First-principles data

- Ba4CrTaO8 (Cmmm, no. 65): DFT (r2SCAN) calculated gap between filled and empty bands at the mesh's k-points, which can be wider than the band gap (0 if under 0.1 eV) 2.34 eV
- NaVNbO4 (C2, no. 5): PBE+U calculated gap between filled and empty bands at the mesh's k-points, which can be wider than the band gap (0 if under 0.1 eV) 0.91 eV
- Sr2Ni3F10 (C2/m, no. 12): PBE+U calculated gap between filled and empty bands at the mesh's k-points, which can be wider than the band gap (0 if under 0.1 eV) 5.52 eV
- Y2MoCrO7 (Imma): DFT (r2SCAN) calculated gap between filled and empty bands at the mesh's k-points, which can be wider than the band gap (0 if under 0.1 eV) 0.00 eV
- Sr3Mg3FeBi4 (P63mc): DFT (PBE) calculated gap between filled and empty bands at the mesh's k-points, which can be wider than the band gap (0 if under 0.1 eV) 0.00 eV
- FeZnC2O6 (P-1): DFT (r2SCAN) calculated gap between filled and empty bands at the mesh's k-points, which can be wider than the band gap (0 if under 0.1 eV) 0.95 eV
- Fe5PO8 (C2, no. 5): PBE+U calculated gap between filled and empty bands at the mesh's k-points, which can be wider than the band gap (0 if under 0.1 eV) 0.11 eV
- Tl3CrO3 (I-43m, no. 217): PBE+U calculated gap between filled and empty bands at the mesh's k-points, which can be wider than the band gap (0 if under 0.1 eV) 1.50 eV
- LaMn2Pt2As6 (C2/c, no. 15): DFT (PBE) calculated gap between filled and empty bands at the mesh's k-points, which can be wider than the band gap (0 if under 0.1 eV) 0.00 eV
- RbSi3VO9 (P-6c2): PBE+U calculated gap between filled and empty bands at the mesh's k-points, which can be wider than the band gap (0 if under 0.1 eV) 1.64 eV
- Zn3InFeO6 (Cm, no. 8): DFT (r2SCAN) calculated gap between filled and empty bands at the mesh's k-points, which can be wider than the band gap (0 if under 0.1 eV) 1.40 eV
- Fe2PtBC (Cmcm, no. 63): DFT (PBE) calculated gap between filled and empty bands at the mesh's k-points, which can be wider than the band gap (0 if under 0.1 eV) 0.00 eV